DFT results

Q: What does harmonic transition-state theory on rev-vdW-DF2 give for the splitting of surface-bound N₂H₄ into 2 surface-bound NH₂ fragments on molybdenum(110) with a pre-existing oxygen coverage of 10.7 atoms per nm² (cell cross-section 1.12 nm^2) (remark: this method missed its lab check on clean surfaces' barriers; the layer has a lower arrangement that the search missed; any barrier to entering the layer is left out)?
A: The log10 of the reactive sticking probability at 300 °C, assuming no blocking by the layer is 0.0.